Calculated properties

MACE-MPA-0 (machine-learned potential) predicts that the (100) surface of Cr3B4 (space group Immm) (7.3 Å film) has a surface energy of 3.4 J/m².
DFT-LDA gives the (100) MoPtNi surface (space group Imm2, #44) (film 5.4 angstroms in thickness) (remark: doubtful: it includes the strain energy of another functional's geometry) a surface energy of 3.0 J/m².
DFT (PBEsol) predicts that the (11-20) surface of LaCuO3 (space group R-3c) (5.5 Å film) has a surface energy of 0.9 J/m².
MACE-MPA-0 (machine-learned potential) predicts that the (110) Ni3Sn4 surface (space group C2/m, #12) (film 7.7 angstroms in thickness) has a surface energy of 1.0 J/m².